DFT results

## ZnRu$_4$La$_2$Ge$_3$ [P$\bar{4}$m2]
MACE-MPA-0 (machine-learned potential) results
remark: without LO-TO splitting
top zone-centre optical mode: 230 cm-1